DFT results

| compound | space group | system | lab value | theory | energy of formation [eV per atom] |
|---|---|---|---|---|---|
| UO2Cl2 | Pnma | - | formation enthalpy -1243.9 kJ/mol (298.15 K) | r²SCAN+rVV10 | -2.6 |
| Si3O4(OH)4 | C2 | - | - | r²SCAN+rVV10 | -2.2 |
| Cr3GeC | Cmcm | - | - | r2SCAN meta-GGA | 0.0 |
| Mg2RuH6 | Fm-3m | - | - | r²SCAN+rVV10 | -0.4 |
| PrOs2B2 | Fddd | - | - | DFT (PBE) | -0.4 |
| Ba2LaCuTe4 | I-42d | - | - | DFT (PBE) | -1.4 |
| EuCuBeSi2 | P4/nmm | - | - | DFT (PBE) | -0.4 |
| Hf2NbN3 | P-3m1 | - | - | r2SCAN meta-GGA | -1.6 |
| WS2 | R3m | - | WS2 (P63/mmc): formation enthalpy -62 kcal/mol (298 K) | DFT (PBE) | -0.8 |
| Co2Pt8As | P4/mmm | - | - | r2SCAN meta-GGA | -0.1 |
| MnNiGa2 | I4/mmm | - | - | r2SCAN meta-GGA | -0.2 |
| SrSnSe2 | P21/c | - | - | r²SCAN+rVV10 | -1.4 |
| CoV2O4(OH) | Cc | - | - | r2SCAN meta-GGA | -2.0 |
| Ba3Mn2Fe2O8 | P-4 | - | - | r2SCAN meta-GGA | -2.3 |
| Na2Ni3In7 | P-3m1 | - | - | r2SCAN meta-GGA | -0.2 |
| Sr2BrClF2 | Pmma | - | - | DFT (PBE) | -3.2 |
| BaCdSb2 | I4/mmm | - | - | HSEsol | -0.7 |
| Rb2KTaSe4 | C2/c | - | - | r2SCAN meta-GGA | -1.3 |
| Ti3N3IBr2 | Pmmn | no spin | - | r²SCAN+rVV10 | -1.6 |
| Ca2CdWO6 | P-31c | - | - | r²SCAN+U | -2.6 |
| PbCr2O4 | Fd-3m | - | - | DFT (PBE) | -1.6 |
| orthorhombic CaHfO3 | Pnma | - | formation enthalpy -433 kcal/mol (298 K) | r²SCANh | -3.7 |
| SnAsPS | Pmn21 | - | - | r²SCAN+rVV10 | -0.2 |
| Cu2NiO3 | Cccm | - | - | r2SCAN meta-GGA | -0.9 |
| WOsPt | Pnma | - | - | r2SCAN meta-GGA | -0.1 |
| KTa(BO3)2 | R-3m | - | - | r2SCAN meta-GGA | -2.8 |
| CsPbSb | Imm2 | - | - | r²SCAN+rVV10 | -0.4 |
| PBr3 | R-3 | - | - | r²SCAN+D4 | -0.4 |
| ZrCo4P2 | P42/mnm | - | - | DFT (PBEsol) | -0.9 |
| Tl4(CO3)Cl2 | Amm2 | - | - | r²SCAN+rVV10 | -1.2 |
| Sc4Ta3N5 | P-3m1 | - | - | r2SCAN meta-GGA | -1.7 |
| Ba3LaTe5 | P63/mcm | - | - | DFT (PBE) | -1.6 |